First-principles data

Crystal  System  Method  Remark  d_min(F_ads-Y_surf) [Å]  Maximum adsorption-induced Xe–F bond length change [Å]
XeF2 on fluorinated bixbyite Y2O3(111) (3.1 bridging F/nm²)  adsorbed without dissociation, 0.52/nm²  r²SCAN+rVV10  at best metastable, as a reacted form is lower in r2SCAN+rVV10  2.42  0.070